First-principles data

Calculations on sodium metazirconate (Na2ZrO3) (#15) with hybrid DFT (HSE06) yield a theoretical smallest direct gap of 6.31 eV, a density of 4.11 g/cm³ and an E_hull (compound itself excluded from the hull) of -145 meV atom⁻¹. Measurements on Na2ZrO3 (hexagonal) find a density of 4 g/cm³.

With hybrid DFT (HSE06), we obtain for Mg2SiO3(OH)2 (#157) a theoretical smallest direct gap of 5.61 eV.

With hybrid DFT (HSE06), we obtain for KP (P212121) a theoretical smallest direct gap of 1.81 eV.

With DFT (r2SCAN), we obtain for Ga2HfTaN5 (#7) a theoretical smallest direct gap of 1.85 eV.

Calculations on Ba2ZnIrO6 (#166) with hybrid DFT (HSE06) yield a theoretical smallest direct gap of 1.90 eV.

Calculations on SnIrS4 (#62) with r2SCAN+rVV10 yield a theoretical smallest direct gap of 1.05 eV.

With hybrid DFT (HSE06), we obtain for CsMg(BF4)3 (R-3c) a theoretical smallest direct gap of 10.30 eV.

With HSEsol, we obtain for Ag3VO4 (P21/c) a theoretical smallest direct gap of 2.60 eV, a density of 6.14 g/cm³ and an E_hull (compound itself excluded from the hull) of 30 meV atom⁻¹.